Simulation summary

- Ag3CsCl4 (Pm-3m, #221): MACE-MPA-0 (machine-learned potential) (remark: doubtful: the cell and its end members may not have kept one structure) energy relative to the composition-weighted average of CsCl and AgCl in their Fm-3m forms 202.3 meV per atom
- AgCs3Cl4 (Pm-3m, #221): MACE-MPA-0 (machine-learned potential) (remark: doubtful: the cell and its end members may not have kept one structure) energy relative to the composition-weighted average of CsCl and AgCl in their Fm-3m forms 133.1 meV per atom